Simulation summary

[DFT-r2SCAN] In₆Ga [#12], neutral indium-on-gallium antisite defect (In(Ga)), 28 atoms per supercell: density of states N(E) averaged over approximately E_F ± 0.4 eV = 0.447 states/eV per atom
[MACE-MPA-0 (machine-learned potential)] BiNbO₄ (bismuth orthoniobate) [#15]: lowest zone-center optical phonon frequency (negative if imaginary) = 70.39 cm^-1
[DFT (LDA)] SrMgSn [Pnma], (100) surface, 16.2 Å film: computed E_gap = 0.0 eV
[DFT-r2SCAN] VMo [#227], (110) facet, 17.2 Å thick film: density of states N(E) averaged over approximately E_F ± 0.2 eV = 0.909 states/eV per atom
[rev-vdW-DF2] WTiSi₂ [#31], (100) facet, 7.9 Å thick film (remark: doubtful: it includes the strain energy of another functional's geometry): E_surf = 2.2 J/m²
[DFT-PBEsol] NbWPd₂Si₂ [#11]: enthalpy of formation = -0.5 eV atom⁻¹
[HISS] Hf3MnN [Cmcm], (110) surface, 9.3 Å film (remark: doubtful: this k-mesh is coarse for a metal): work function Φ = 3.4 eV
[DFT-r2SCAN] MgZn3S2Se2 [P3m1], Ga substituting for Zn (site 4 of 6), 1 in 18: cell parameter a = 3.971 Å, unit-cell parameter c = 25.90 Å, mean distance between the dopant and its 4 nearest neighbours = 2.470 Å, change in cell volume per atom = 0.861 %
[HSE12s] HgBiAs, (112̄0)-oriented film, ~8 Å thick, outermost Hg replaced by In (remark: doubtful: this k-mesh is coarse for a metal): work function Φ = 3.9 eV
[DFT-r2SCAN] KLiCrO₄ [#82], (100) facet, 11.0 Å thick film: VBM depth below vacuum = 5.8 eV
[DFT-HSE06] CrB4 [Pnnm], (001) surface, 4.2 Å film (remark: doubtful: it includes the strain energy of another functional's geometry): E_surf = 3.1 J/m²
[r2SCAN+rVV10] monazite-type lead(II) selenate, (001) facet, 10.5 Å thick film: EA = 3.7 eV
[DFT-PBEsol] In₄Ga₃Sb₇ [#44], neutral gallium vacancy defect (v(Ga)) (site 2 of 3), 28-atom supercell, referenced to the pure elements (remark: doubtful): E_f = 2.0 eV
[PET-OMAD-S+D3(BJ) (machine-learned potential)] ordered In₀.₅Ga₀.₅Se₀.₇₅Te₀.₂₅ [#6], 2D sheet, 1L: enthalpy of formation = -0.3 eV atom⁻¹
[DFT-HSE06] Sr₂MgIr₃Sb₄ [#115], neutral antimony-on-iridium antisite defect (Sb(Ir)) (4-fold site), 30-atom supercell, referenced to the pure elements (remark: doubtful: it includes the strain energy of another functional's geometry): E_f = 0.1 eV
[DFT-r2SCAN] In₂S₂Se [#15]: cell parameter a = 11.65 Å, b-axis length = 6.695 Å, unit-cell parameter c = 7.247 Å
[DFT-r2SCAN] V₄W₅ [#12], (010) facet, 8.6 Å thick film: work function Φ = 4.8 eV
[HISS] UMoC₂ [#62]: density of states N(E) averaged over approximately E_F ± 0.4 eV = 0.438 states/eV per atom
[SOGGA] MnZn [P4/mmm]: computed E_gap = 0.0 eV
[MACE-MPA-0 (machine-learned potential)] ordered Sn₀.₅Ge₀.₅Te [#8], neutral tin-on-germanium antisite defect (Sn(Ge)) (site 3 of 4), 48-atom supercell, referenced to the pure elements: E_f = -0.4 eV
[DFT-r2SCAN] L21 MnCo₂Ge, beryllium-for-manganese substitution (Be(Mn)), substitution level 1/8: substitution energy E_sub = 0.9 eV
[DFT-r2SCAN] Hf₃Zr₂CN₄ [#139] (remark: doubtful): density of states N(E) averaged over approximately E_F ± 0.4 eV = 0.255 states/eV per atom
[EAM (force field)] Co3Al [P-6m2], (11-20) surface, 3.8 Å film: E_surf = 1.9 J/m²
[DFT (LDA)] Co₃Si₂Ge [#164] (remark: doubtful: it includes the strain energy of another functional's geometry): enthalpy of mixing ΔH_mix from the Pm3̄m end members CoSi and CoGe = 27.64 meV/atom
[optB86b-vdW] In7P2Sb5 [Cm], neutral In-on-Sb antisite (site 4 of 5), 42-atom cell (remark: doubtful: the moment doesn't fit the electron count, so bands are partly filled on this k-mesh): net spin magnetic moment per cell = 0.545 Bohr magnetons, maximum local spin moment = 0.053 Bohr magnetons
[r2SCANh] ordered CsK₀.₅Rb₀.₅TeSe₂ [#8]: computed E_gap = 1.7 eV
[DFT-PBEsol] MgCu₆Zn₆ [#191], (101̄1) facet, 7.6 Å thick film: E_surf = 1.4 J/m²
[DFT-r2SCAN] ordered YTe₀.₅S₀.₅ [#160]: cell parameter a = 4.030 Å, unit-cell parameter c = 21.33 Å
[DFT-PBEsol] LaPt₆Ge₃Si [#187], neutral platinum vacancy defect (v(Pt)) (4-fold site), 33 atoms per supercell: density of states N(E) averaged over approximately E_F ± 0.4 eV = 0.397 states/eV per atom
[DFT-r2SCAN] LaY2Pd9 [P4/mmm], neutral Pd interstitial, 24-atom cell: density of states N(E) averaged over approximately E_F ± 0.4 eV = 0.334 states/eV per atom
[DFT-HSE06] PtNiSi₂ [#11]: enthalpy of formation = -0.7 eV atom⁻¹
[DFT-PBEsol] Mg2AgInTe4 [I-42m], Si substituting for In, 1 in 4: substitution energy E_sub = 1.6 eV